Calculated properties

| compound | space group | case | functional | result | measured |
|---|---|---|---|---|---|
| TiCu₄Al₃ | P4/mmm | - | r2SCAN | crystal density 6.025 g/cc; mean nearest-neighbour distance 2.564 angstrom; unit-cell parameter a 4.081 angstrom; lattice parameter c 6.339 angstrom; average of the 8 shortest interatomic distances from the Cu site 2.584 angstrom | - |
| HgV₂O₆ | Amm2 | - | HSE06 | crystal density 4.153 g/cc; mean nearest-neighbour distance 1.771 angstrom; unit-cell parameter a 5.173 angstrom; unit cell dimension b 5.989 angstrom; lattice parameter c 10.28 angstrom; average of the 5 shortest interatomic distances from the Hg site 2.294 angstrom | - |
| NaBa₂TaO₅ | Immm | - | r2SCAN | crystal density 5.993 g/cc; mean nearest-neighbour distance 2.256 angstrom; unit-cell parameter a 4.012 angstrom; unit cell dimension b 6.310 angstrom; lattice parameter c 12.23 angstrom; average of the 10 shortest interatomic distances from the Na site 3.076 angstrom | - |
| RbKLi2Se2 | P4mm | - | r2SCAN | crystal density 3.217 g/cc; mean nearest-neighbour distance 2.893 angstrom; unit-cell parameter a 4.548 angstrom; lattice parameter c 7.395 angstrom; average of the 4 shortest interatomic distances from the Se site 2.653 angstrom | - |
| V₅Mo | P4/mmm | - | r2SCAN | crystal density 7.130 g/cc; mean nearest-neighbour distance 2.599 angstrom; unit-cell parameter a 3.014 angstrom; lattice parameter c 8.993 angstrom; avg. 1NN shell distance (V site) 2.697 angstrom | - |
| In₃Au₆Bi₂Sb | P1 | - | r2SCAN | crystal density 12.56 g/cc; mean nearest-neighbour distance 2.858 angstrom; unit-cell parameter a 5.743 angstrom; unit cell dimension b 6.885 angstrom; lattice parameter c 7.324 angstrom; average distance from Sb to its 6 nearest neighbors 2.876 angstrom | - |
| KLi₂Cu₃P₂ | R-3m | - | r2SCAN | crystal density 3.620 g/cc; mean nearest-neighbour distance 2.538 angstrom; unit-cell parameter a 5.059 angstrom; lattice parameter c 18.97 angstrom; average of the 14 shortest interatomic distances from the Li site 3.074 angstrom | - |
| Pd₂AuZn₃ | P4/mmm | - | PBEsol | crystal density 11.76 g/cc; mean nearest-neighbour distance 2.642 angstrom; unit-cell parameter a 2.907 angstrom; lattice parameter c 10.13 angstrom; average of the 12 shortest interatomic distances from the Pd site 2.718 angstrom | - |
| ordered Cs₀.₅Na₀.₅MgAs₀.₇₅P₀.₂₅ | I4mm | - | r2SCAN | crystal density 3.207 g/cc; mean nearest-neighbour distance 2.924 angstrom; unit-cell parameter a 6.301 angstrom; lattice parameter c 17.34 angstrom; average distance from P to its 4 nearest neighbors 2.661 angstrom; average distance from As to its 4 nearest neighbors 2.687 angstrom | - |
| RuB | Immm | - | r2SCAN | crystal density 9.061 g/cc; mean nearest-neighbour distance 1.967 angstrom; unit-cell parameter a 2.915 angstrom; unit cell dimension b 4.935 angstrom; lattice parameter c 5.702 angstrom; shortest distance between ruthenium and a neighbouring atom 2.126 angstrom | - |
| FeRuCuAl₃ | I4/mmm | - | r2SCAN | crystal density 6.609 g/cc; mean nearest-neighbour distance 2.503 angstrom; unit-cell parameter a 4.212 angstrom; lattice parameter c 17.07 angstrom; average distance from Fe to its 14 nearest neighbors 2.698 angstrom; average distance from Ru to its 14 nearest neighbors 2.699 angstrom | - |
| MoCrN | P4/nmm | - | r2SCAN | crystal density 8.486 g/cc; mean nearest-neighbour distance 2.030 angstrom; unit-cell parameter a 2.953 angstrom; lattice parameter c 7.267 angstrom; average of the 5 shortest interatomic distances from the Mo site 2.146 angstrom | - |
| MnCo₂Al | Fm-3m | biaxially strained by -0.8% in the (001) plane | r2SCAN | crystal density 7.367 g/cc; mean nearest-neighbour distance 2.446 angstrom; shortest Al–neighbor distance in the first coordination shell 2.446 angstrom; d_max from Al to its first coordination shell 2.446 angstrom; strain perpendicular to the (001) plane 0.882 % | - |
| Hf₂MoN₃ | Immm | - | r2SCAN | crystal density 12.28 g/cc; mean nearest-neighbour distance 2.208 angstrom; unit-cell parameter a 3.140 angstrom; unit cell dimension b 4.471 angstrom; lattice parameter c 9.537 angstrom; average of the 6 shortest interatomic distances from the Mo site 2.271 angstrom | - |
| ordered Hg₀.₇₅Zn₀.₂₅S₀.₅Te₀.₅ | Amm2 | - | r2SCAN | crystal density 7.116 g/cc; mean nearest-neighbour distance 2.568 angstrom; unit-cell parameter a 4.303 angstrom; unit cell dimension b 8.747 angstrom; lattice parameter c 12.23 angstrom; average distance from S to its 4 nearest neighbors 2.561 angstrom | - |
| In₅AlP₆ | P3m1 | - | r2SCAN | crystal density 4.383 g/cc; mean nearest-neighbour distance 2.505 angstrom; unit-cell parameter a 4.116 angstrom; lattice parameter c 20.32 angstrom; avg. 1NN shell distance (P site) 2.526 angstrom | - |
| BeMg₃SeTe₃ | P3m1 | - | HSE06 | crystal density 3.909 g/cc; mean nearest-neighbour distance 2.585 angstrom; unit-cell parameter a 4.308 angstrom; lattice parameter c 14.37 angstrom; average of the 4 shortest interatomic distances from the Be site 2.555 angstrom | - |
| Sr₂Pt₂In | Immm | - | r2SCAN | crystal density 8.956 g/cc; mean nearest-neighbour distance 2.951 angstrom; unit-cell parameter a 4.521 angstrom; unit cell dimension b 5.941 angstrom; lattice parameter c 9.391 angstrom; average of the 4 shortest interatomic distances from the In site 2.756 angstrom | - |
| Cd4HgSeTe4 | I-4m2 | - | HSE06 | crystal density 6.055 g/cc; mean nearest-neighbour distance 2.793 angstrom; unit-cell parameter a 4.587 angstrom; lattice parameter c 32.31 angstrom; average of the 4 shortest interatomic distances from the Hg site 2.834 angstrom | - |
| BaCaBiTaO₆ | Cm | - | r2SCAN | crystal density 7.412 g/cc; mean nearest-neighbour distance 2.110 angstrom; unit-cell parameter a 10.19 angstrom; unit cell dimension b 5.960 angstrom; lattice parameter c 5.955 angstrom; conventional unit-cell parameter β 124.8 ° | - |
| Cs₂AlCl₅ | P4/mmm | - | HSE06 | crystal density 2.832 g/cc; mean nearest-neighbour distance 2.650 angstrom; unit-cell parameter a 7.466 angstrom; lattice parameter c 4.944 angstrom; avg. 1NN shell distance (Cl site) 2.352 angstrom | - |
| Pt₄Ge | Cmmm | - | r2SCAN | crystal density 17.59 g/cc; mean nearest-neighbour distance 2.507 angstrom; average distance from Pt to its 2 nearest neighbors 2.511 angstrom | - |
| In2GaSb3 | Imm2 | - | r2SCAN | crystal density 5.577 g/cc; mean nearest-neighbour distance 2.719 angstrom; unit-cell parameter a 4.534 angstrom; unit cell dimension b 13.60 angstrom; lattice parameter c 6.418 angstrom; average of the 4 shortest interatomic distances from the Sb site 2.779 angstrom | - |
| Mg₂GeO₄ | Imma | - | HSE06 | crystal density 4.287 g/cc; mean nearest-neighbour distance 1.860 angstrom; unit-cell parameter a 5.818 angstrom; unit cell dimension b 11.76 angstrom; lattice parameter c 8.390 angstrom; average of the 4 shortest interatomic distances from the Ge site 1.770 angstrom | Mg2GeO4 (orthorhombic, Pnma): density 4.02 g/cm³ |
| K₂H₆GeO₆ | R-3 | - | r2SCAN | crystal density 2.887 g/cc; mean nearest-neighbour distance 1.256 angstrom; unit-cell parameter a 6.390 angstrom; lattice parameter c 12.34 angstrom; average of the 6 shortest interatomic distances from the Ge site 1.909 angstrom | - |
| Sn₂Cd₃SeTe₄ | R-3m | - | rVV10 | crystal density 6.473 g/cc; mean nearest-neighbour distance 3.075 angstrom; unit-cell parameter a 4.402 angstrom; lattice parameter c 53.38 angstrom; average of the 3 shortest interatomic distances from the Cd site 3.074 angstrom | - |
| Ni₂Cu₃Al₂ | C2/m | - | r2SCAN | crystal density 7.331 g/cc; mean nearest-neighbour distance 2.481 angstrom; unit-cell parameter a 8.315 angstrom; unit cell dimension b 3.373 angstrom; lattice parameter c 5.897 angstrom; conventional unit-cell parameter β 97.40 ° | - |
| Zr₆Ti₄AgAu | I4/mmm | - | r2SCAN | crystal density 7.164 g/cc; mean nearest-neighbour distance 3.009 angstrom; unit-cell parameter a 4.403 angstrom; lattice parameter c 24.96 angstrom; average of the 12 shortest interatomic distances from the Au site 3.056 angstrom | - |
| Zn₂Al₇ | P-31m | - | r2SCAN | crystal density 3.755 g/cc; mean nearest-neighbour distance 2.791 angstrom; unit-cell parameter a 4.895 angstrom; lattice parameter c 6.811 angstrom; average of the 12 shortest interatomic distances from the Zn site 2.809 angstrom | - |
| TiV₂Au | F-43m | - | r2SCAN | crystal density 9.668 g/cc; mean nearest-neighbour distance 2.684 angstrom; unit-cell parameter a 6.199 angstrom; average of the 8 shortest interatomic distances from the Au site 2.684 angstrom | - |
| Y₂AsN | P4/mmm | - | r2SCAN | crystal density 5.532 g/cc; mean nearest-neighbour distance 2.710 angstrom; average distance from N to its 6 nearest neighbors 2.715 angstrom; average distance from As to its 6 nearest neighbors 2.715 angstrom | - |
| Ta₃NiPt | Fmm2 | - | r2SCAN | crystal density 16.53 g/cc; mean nearest-neighbour distance 2.695 angstrom; average distance from Ni to its 9 nearest neighbors 2.701 angstrom; average distance from Pt to its 9 nearest neighbors 2.720 angstrom | - |